amorphous HfO2 with 6.7 OH per 100 Å² of surface, reaction O-H* + HfCp(OMe)3 → O-Hf(OMe)3* + CpH (HfCp(OMe)3 = (cyclopentadienyl)trimethoxohafnium) at a full inhibitor layer of butanethiol (bound by BuSH + OH* → C4H9S* + H2O; 3.3 per nm²), lateral cell area 1.19 nm², under 10 Pa of gas / transition-state theory on rev-vdW-DF2//r²SCAN+rVV10 (remark: not checked against measurements; one patch of a glass that a learned potential made; with estimated vibrations) / log10[k(250 °C)/s⁻¹] for the adsorbed precursor state reacting -5.9